W(110) (clean surface), MoCl5 adsorbed on a full inhibitor layer of aniline (bound by aniline → C6H6N* + ½ H2; 2.0 per nm²), slab cell with a surface area of 1.48 nm² by rev-vdW-DF2//r2SCAN+rVV10 (remark: not checked against measurements) => molecular adsorption energy (negative if bound) -3.33 eV
amorphous HfO2 film surface with an areal OH density of 6.7/nm², bis(ethylcyclopentadienyl)ruthenium adsorbed on a full inhibitor layer of bis(dimethylamino)dimethylsilane (bound by SiMe2(NMe2)2 + H* → SiC4H12N* + C2H7N; 1.7 per nm²), slab cell with a surface area of 1.19 nm² by ωB97M-V//r2SCAN+rVV10 (remark: not checked against measurements; one patch of a glass that a learned potential made) => molecular adsorption energy (negative if bound) -0.93 eV
Cu(111) (clean surface), bis(ethylcyclopentadienyl)ruthenium adsorbed on a full inhibitor layer of 2,2,6,6-tetramethyl-3,5-heptanedione (enol) (bound by Hthd → C11H19O2* + ½ H2; 1.3 per nm²), less one molecule per cell,, slab cell with a surface area of 1.48 nm² by rev-vdW-DF2//r2SCAN+rVV10 (remark: not checked against measurements; the inhibitors move aside, over an unknown barrier) => molecular adsorption energy (negative if bound) -1.00 eV
Ru(0001) (clean surface), tetrakis(ethylmethylamido)hafnium adsorbed on a full inhibitor layer of acetic acid (bound by AcOH → C2H3O2* + ½ H2; 7.6 per nm²), less one molecule per cell,, slab cell with a surface area of 1.57 nm² by optB88-vdW//r2SCAN+rVV10 (remark: not checked against measurements) => molecular adsorption energy (negative if bound) -0.94 eV